Computed values

AmAuBaSe$_{3}$ (space group Cmcm) was studied in r2SCAN+rVV10, where its states at Fermi level with spin-orbit coupling equals 0.65 per eV per atom.

Within r2SCAN, Ru$_{5}$TaHf$_{2}$B$_{2}$ (space group P4/mbm) is found to have a states at Fermi level with spin-orbit coupling of 0.29 per eV per atom and a cohesive energy with spin-orbit coupling of 7.00 eV/atom.

Within r2SCAN, Hf4ZnC2Sb (space group P-6m2) is found to have a states at Fermi level with spin-orbit coupling of 0.47 per eV per atom.

Hf2Zr2O (space group P4/mmm) was studied in r2SCAN, where its states at Fermi level with spin-orbit coupling equals 0.67 per eV per atom and its cohesive energy with spin-orbit coupling equals 6.37 eV/atom.

Within r2SCAN+rVV10, BiAu$_{2}$Sb$_{2}$ (space group R-3m) is found to have a states at Fermi level with spin-orbit coupling of 0.45 per eV per atom.

Within r2SCAN, AlMnHf (space group Amm2) is found to have a states at Fermi level with spin-orbit coupling of 0.61 per eV per atom and a cohesive energy with spin-orbit coupling of 4.67 eV/atom.

Pt$_{14}$RhSb (space group Cmmm) was studied in r2SCAN, where its states at Fermi level with spin-orbit coupling equals 1.03 per eV per atom.

Within r2SCAN, PtVTi$_{2}$N (space group P4/mmm) is found to have a states at Fermi level with spin-orbit coupling of 0.33 per eV per atom and a cohesive energy with spin-orbit coupling of 6.02 eV/atom.

Within r2SCAN, Au$_{9}$Ag$_{2}$Pd (space group P4/mmm) is found to have a states at Fermi level with spin-orbit coupling of 0.25 per eV per atom.

Within r2SCAN+rVV10, CsCl-type BiTh is found to have a states at Fermi level with spin-orbit coupling of 0.60 per eV per atom.

La2Cu3Au2 (space group C2/m) was studied in r2SCAN, where its states at Fermi level with spin-orbit coupling equals 0.54 per eV per atom.

Within r2SCAN, ThIr2Ge2 (space group P4/nmm) is found to have a states at Fermi level with spin-orbit coupling of 0.53 per eV per atom.